Computed values

With DFT (r2SCAN), we obtain for SrAg4Sb2 in R-3m an Ag–Sb nearest-neighbor distance of 2.81 angstrom and a Sr–Sb nearest-neighbor distance of 3.39 angstrom.

Calculations on SrIrSn3 in I4mm with DFT (r2SCAN) yield a plasma energy of 3.68 eV, a r.m.s. Fermi speed of 6.42 ×10⁵ m/s, a resistivity–mean free path product (ρλ) of 24.1 ×10⁻¹⁶ Ω m², a lowest Drude plasma frequency of 3.27 eV, a Drude plasma energy (maximum over directions) of 4.38 eV and a resistivity–mean free path product along the best axis of 17.4 ×10⁻¹⁶ Ω m².

With r2SCAN+rVV10, we obtain for La4O4ICl3 in P4mm an energy offset between the first and second valence bands of 0.00 eV.

With DFT (r2SCAN), we obtain for Y3Mg3IrCuAu in P-6 a per-atom electron population of the occupied Y(4d) states of 2.3, an yttrium 4d band centre (filled states only, Fermi level at zero) of -2.10 eV, a per-atom electron population of the occupied Ir(5d) states of 8.3, an iridium 5d band centre (filled states only, Fermi level at zero) of -2.58 eV, a per-atom electron population of the occupied Cu(3d) states of 9.8 and a copper 3d band centre (filled states only, Fermi level at zero) of -3.21 eV.

Calculations on Ni5As in C2/m with DFT (r2SCAN) yield an average QTAIM charge of Ni of 0.02 e and an average QTAIM charge of As of -0.12 e.

Calculations on CoNi5Zn6 in Cmmm with DFT (r2SCAN) yield a net magnetization of 0.00 μB per atom.

With DFT (r2SCAN), we obtain for SrZnOSe in Cmc2_1 an electron effective mass along a of 0.20 m0, an effective mass of electrons along the crystallographic b axis of 0.25 m0 and an electron effective mass along [001] of 0.34 m0.

Calculations on SrCu2Ga in Pmmn with DFT (r2SCAN) yield an average QTAIM charge of Sr of 1.35 e, an average QTAIM charge of Cu of -0.47 e and an average QTAIM charge of Ga of -0.41 e.

Calculations on C13H8Cu2N3O4 in Cc with r2SCAN+rVV10 yield a per-atom electron population of the occupied Cu(3d) states of 9.4, a mean energy of the filled copper 3d states measured from the valence band edge of -1.78 eV, a per-atom electron population of the occupied C(2p) states of 2.4, a mean energy of the filled carbon 2p states measured from the valence band edge of -5.53 eV, a per-atom electron population of the occupied O(2p) states of 4.7 and a mean energy of the filled oxygen 2p states measured from the valence band edge of -4.19 eV.

Calculations on Ta3S4 in P63/m with DFT (r2SCAN) yield a mean interband ε″ (800–2500 nm) of 8.2.

With DFT (r2SCAN), we obtain for CaBe2Ge2-type HoIr2Si2 an average QTAIM charge of Ho of 1.75 e, an average QTAIM charge of Ir of -2.05 e and an average QTAIM charge of Si of 1.18 e.

With hybrid DFT (HSE06), we obtain for YAuO2 in P6_3/mmc a computed bandgap energy of 3.65 eV.